Computed values

* AuCuO2 (R-3m, No. 166), on the lattice of LaCuO2: DFT-r2SCAN nearest-neighbor distance averaged over all atoms 1.981 Å, average distance from the Au site to its 6 nearest neighbors 2.431 Å
* lead(II) selenide (PbSe), nanosheet, +1% uniaxial strain in its plane, at right angles to a shortest lattice vector: DFT-PBEsol nearest-neighbor distance averaged over all atoms 2.793 Å, vertical height h between the lowest and highest atoms 2.851 Å, shortest bond length from Se to its first coordination sphere 2.793 Å, maximum first-shell Se–neighbour separation r_max 3.065 Å, in-plane lateral strain -0.584 %
* WNb (Pm-3m), on the lattice of WMo: DFT-PBEsol nearest-neighbor distance averaged over all atoms 2.720 Å, average distance from the Nb site to its 8 nearest neighbors 2.720 Å
* Ti6InAlC2 (P4/mmm, No. 123), +2.25% shear strain between [001] and [100]: DFT-PBEsol nearest-neighbor distance averaged over all atoms 2.247 Å, shortest bond length from C to its first coordination sphere 2.076 Å, maximum first-shell C–neighbour separation r_max 2.090 Å